Computed values

[r2SCAN+U] Ba3Fe2RhO9 (P63mc): Bader volume averaged over Ba sites = 21.5 Å³, Bader volume averaged over Fe sites = 7.5 Å³, Bader volume averaged over Rh sites = 9.5 Å³, Bader volume averaged over O sites = 12.4 Å³
[r2SCAN+rVV10] C22H28Br2N4O2PdS2 (P-1): Bader volume averaged over N sites = 13.0 Å³, Bader volume averaged over H sites = 6.1 Å³, Bader volume averaged over Pd sites = 22.0 Å³, Bader volume averaged over C sites = 9.4 Å³, Bader volume averaged over O sites = 16.2 Å³, Bader volume averaged over S sites = 26.4 Å³
[r2SCAN] monoclinic AgYBaO3 (P2_1/m): Bader volume averaged over Ag sites = 26.1 Å³, Bader volume averaged over Ba sites = 25.6 Å³, Bader volume averaged over Y sites = 12.9 Å³, Bader volume averaged over O sites = 15.6 Å³
[r2SCAN] orthorhombic Rh3ErSi2 (Imma): Bader volume averaged over Er sites = 15.6 Å³, Bader volume averaged over Rh sites = 18.3 Å³, Bader volume averaged over Si sites = 11.4 Å³
[r2SCAN+rVV10] orthorhombic CoSeI (Pmmn): Bader volume averaged over Co sites = 10.8 Å³, Bader volume averaged over Se sites = 21.8 Å³, Bader volume averaged over I sites = 39.2 Å³
[r2SCAN] orthorhombic Ag4BaS3 (Cmcm): Bader volume averaged over Ag sites = 18.9 Å³, Bader volume averaged over Ba sites = 26.9 Å³, Bader volume averaged over S sites = 24.9 Å³
[r2SCAN] hexagonal Zn3PtCa2 (P6_3/mmc): Bader volume averaged over Ca sites = 13.9 Å³, Bader volume averaged over Pt sites = 28.0 Å³, Bader volume averaged over Zn sites = 19.1 Å³
[r2SCAN] LaCu4Ge2 (Cmmm): Bader volume averaged over La sites = 21.4 Å³, Bader volume averaged over Cu sites = 13.7 Å³, Bader volume averaged over Ge sites = 19.0 Å³
[r2SCAN] double perovskite ReCaSr2O6: Bader volume averaged over Sr sites = 16.6 Å³, Bader volume averaged over Ca sites = 11.0 Å³, Bader volume averaged over Re sites = 9.2 Å³, Bader volume averaged over O sites = 14.0 Å³
[r2SCAN+U] BaCrF5 (P212121): Bader volume averaged over Ba sites = 23.1 Å³, Bader volume averaged over Cr sites = 7.4 Å³, Bader volume averaged over F sites = 13.4 Å³
[r2SCAN] RaY2PdO5 (P4/mbm): Bader volume averaged over Ra sites = 24.4 Å³, Bader volume averaged over Y sites = 12.1 Å³, Bader volume averaged over Pd sites = 15.9 Å³, Bader volume averaged over O sites = 12.6 Å³
[r2SCAN] La2Zn2InGa (P3m1): Bader volume averaged over La sites = 24.0 Å³, Bader volume averaged over Zn sites = 21.8 Å³, Bader volume averaged over In sites = 29.5 Å³, Bader volume averaged over Ga sites = 25.9 Å³
[r2SCAN+U] rhombohedral Ni4MgO8 (R-3m): Bader volume averaged over Mg sites = 4.4 Å³, Bader volume averaged over Ni sites = 7.3 Å³, Bader volume averaged over O sites = 12.5 Å³
[r2SCAN+rVV10] orthorhombic SnMnLa2Se5 (Cmc2_1): Bader volume averaged over La sites = 21.8 Å³, Bader volume averaged over Mn sites = 13.8 Å³, Bader volume averaged over Sn sites = 23.8 Å³, Bader volume averaged over Se sites = 30.5 Å³
[r2SCAN] D019 ZrNi3 (P63/mmc): Bader volume averaged over Zr sites = 12.3 Å³, Bader volume averaged over Ni sites = 13.0 Å³
[r2SCAN] orthorhombic GaFe6B2 (Immm): Bader volume averaged over Fe sites = 10.7 Å³, Bader volume averaged over Ga sites = 12.6 Å³, Bader volume averaged over B sites = 8.3 Å³